Relaxed structures from a DFT study of CH3CCH2N(CH3)CH3 adsorbed on Al-terminated NiAl(100)

They can include metastable forms and reference structures, such as a clean host or a free molecule. Learned potentials proposed many of the starting structures, and made any amorphous part.

A slab (Al48C5H11NNi36), relaxed in rev-vdW-DF2 with the first 48 atoms held:
101
Lattice="10.3862 0 0 -3.9947 9.5872 0 0 0 25" pbc="T T F"
Al 1.997 0.4 6
Al 5.992 1.198 6
Al -0.399 1.997 6
Al 3.595 2.796 6
Al 7.59 3.595 6
Al 1.198 4.394 6
Al 5.193 5.193 6
Al -1.198 5.992 6
Al 2.796 6.791 6
Al 6.791 7.59 6
Al 0.399 8.389 6
Al 4.394 9.188 6
Ni 0 0 7.44
Ni 3.995 0.799 7.44
Ni 7.989 1.598 7.44
Ni 1.598 2.397 7.44
Ni 5.593 3.196 7.44
Ni -0.799 3.995 7.44
Ni 3.196 4.794 7.44
Ni 7.19 5.593 7.44
Ni 0.799 6.392 7.44
Ni 4.794 7.19 7.44
Ni -1.598 7.989 7.44
Ni 2.397 8.788 7.44
Al 1.997 0.4 8.881
Al 5.992 1.198 8.881
Al -0.399 1.997 8.881
Al 3.595 2.796 8.881
Al 7.59 3.595 8.881
Al 1.198 4.394 8.881
Al 5.193 5.193 8.881
Al -1.198 5.992 8.881
Al 2.796 6.791 8.881
Al 6.791 7.59 8.881
Al 0.399 8.389 8.881
Al 4.394 9.188 8.881
Ni 0 0 10.321
Ni 3.995 0.799 10.321
Ni 7.989 1.598 10.321
Ni 1.598 2.397 10.321
Ni 5.593 3.196 10.321
Ni -0.799 3.995 10.321
Ni 3.196 4.794 10.321
Ni 7.19 5.593 10.321
Ni 0.799 6.392 10.321
Ni 4.794 7.19 10.321
Ni -1.598 7.989 10.321
Ni 2.397 8.788 10.321
Al 2.002 0.384 11.742
Al 1.213 4.378 11.746
Al 5.981 1.172 11.78
Al -0.417 2.039 11.752
Al 3.609 2.787 11.781
Al 7.596 3.632 11.776
Al 5.219 5.21 11.793
Al -1.186 5.995 11.772
Al 2.82 6.785 11.78
Al 6.76 7.585 11.775
Al 0.404 8.378 11.78
Al 4.351 9.178 11.775
Ni 10.322 0.053 13.139
Ni 7.984 1.658 13.194
Ni 1.6 2.334 13.151
Ni 5.609 3.171 13.198
Ni 0.84 6.348 13.173
Ni -1.613 7.989 13.2
Ni 3.976 0.717 13.321
Ni -0.816 4.079 13.343
Ni 3.284 4.805 13.342
Ni 7.299 5.659 13.315
Ni 4.741 7.201 13.364
Ni 2.325 8.719 13.357
Al 1.251 4.299 14.488
Al 1.915 0.394 14.58
Al 6.003 1.204 14.61
Al -0.4 2.016 14.605
Al 3.599 2.744 14.611
Al 7.576 3.601 14.647
Al 5.306 5.174 14.604
Al 6.766 7.679 14.59
Al 4.382 9.267 14.582
Al 2.755 6.762 14.713
Al 0.33 8.311 14.718
Al -1.127 6.081 14.773
C -0.179 7.117 16.315
H 0.941 5.224 16.606
N 2.358 6.745 16.795
C 0.916 6.282 16.966
H -1.903 8.318 16.968
H 1.824 8.79 17.015
H 3.127 4.781 17.067
H 3.548 8.428 17.308
H 4.289 6.099 17.404
C -1.052 7.763 17.4
C 3.241 5.782 17.506
C 2.52 8.065 17.455
H -0.489 8.487 18.02
H 0.751 6.203 18.06
H -1.481 7.01 18.089
H 2.313 7.964 18.534
H 2.97 5.748 18.575

A slab (Al48C5H11NNi36), relaxed in rev-vdW-DF2 with the first 48 atoms held:
101
Lattice="10.3862 0 0 -3.9947 9.5872 0 0 0 25" pbc="T T F"
Al 1.997 0.4 6
Al 5.992 1.198 6
Al -0.399 1.997 6
Al 3.595 2.796 6
Al 7.59 3.595 6
Al 1.198 4.394 6
Al 5.193 5.193 6
Al -1.198 5.992 6
Al 2.796 6.791 6
Al 6.791 7.59 6
Al 0.399 8.389 6
Al 4.394 9.188 6
Ni 0 0 7.44
Ni 3.995 0.799 7.44
Ni 7.989 1.598 7.44
Ni 1.598 2.397 7.44
Ni 5.593 3.196 7.44
Ni -0.799 3.995 7.44
Ni 3.196 4.794 7.44
Ni 7.19 5.593 7.44
Ni 0.799 6.392 7.44
Ni 4.794 7.19 7.44
Ni -1.598 7.989 7.44
Ni 2.397 8.788 7.44
Al 1.997 0.4 8.881
Al 5.992 1.198 8.881
Al -0.399 1.997 8.881
Al 3.595 2.796 8.881
Al 7.59 3.595 8.881
Al 1.198 4.394 8.881
Al 5.193 5.193 8.881
Al -1.198 5.992 8.881
Al 2.796 6.791 8.881
Al 6.791 7.59 8.881
Al 0.399 8.389 8.881
Al 4.394 9.188 8.881
Ni 0 0 10.321
Ni 3.995 0.799 10.321
Ni 7.989 1.598 10.321
Ni 1.598 2.397 10.321
Ni 5.593 3.196 10.321
Ni -0.799 3.995 10.321
Ni 3.196 4.794 10.321
Ni 7.19 5.593 10.321
Ni 0.799 6.392 10.321
Ni 4.794 7.19 10.321
Ni -1.598 7.989 10.321
Ni 2.397 8.788 10.321
Al 6.007 1.182 11.747
Al 2.801 6.776 11.743
Al 2.004 0.436 11.776
Al -0.374 2.015 11.793
Al 3.607 2.799 11.772
Al 7.614 3.59 11.78
Al 1.168 4.39 11.775
Al 5.197 5.183 11.78
Al -1.242 5.983 11.775
Al 6.78 7.564 11.781
Al 0.382 8.43 11.752
Al 4.407 9.179 11.782
Ni 0.735 6.445 13.14
Ni 5.634 3.152 13.174
Ni 3.18 4.793 13.2
Ni -1.603 8.049 13.194
Ni 2.398 8.725 13.151
Ni -3.978 9.563 13.2
Ni 3.978 0.883 13.344
Ni 8.078 1.61 13.342
Ni 1.706 2.463 13.314
Ni 4.775 7.109 13.323
Ni -0.852 4.006 13.363
Ni 7.119 5.524 13.358
Al 6.045 1.104 14.489
Al 1.984 0.406 14.647
Al -0.287 1.98 14.604
Al 1.173 4.482 14.59
Al -1.211 6.071 14.583
Al 2.714 6.785 14.579
Al 6.802 7.596 14.611
Al 0.398 8.407 14.606
Al 4.397 9.136 14.611
Al 7.548 3.567 14.715
Al 5.122 5.114 14.718
Al 3.665 2.886 14.773
C 4.612 3.92 16.316
H 5.734 2.029 16.605
N 7.149 3.552 16.798
C 5.708 3.086 16.967
H 2.89 5.124 16.972
H 6.608 5.595 17.019
H 7.92 1.588 17.07
H -2.053 5.238 17.311
H 9.079 2.909 17.408
C 3.74 4.565 17.401
C 8.032 2.59 17.509
C 7.307 4.872 17.458
H 4.305 5.285 18.025
H 5.541 3.005 18.061
H 3.309 3.811 18.087
H 7.1 4.768 18.538
H 7.76 2.556 18.578
